Calculated properties

crystal & system & method & remark & enthalpy of mixing from the two-dimensional end members Al$_2$SeS and Ga$_2$SeS of the same structure type [meV atom⁻¹] \\
\hline
Al$_4$Ga$_2$Se$_3$S$_3$ & nanosheet & PBE & doubtful: the cell and its end members may not have kept one structure & -12.73 \\
AlGaSeS & nanosheet & PBEsol & doubtful: the cell and its end members may not have kept one structure & -23.45 \\